Simulation summary

tetragonal CdSnO2 in P4mm, no. 99 by rev-vdW-DF2 => V/N 17.1 A^3/atom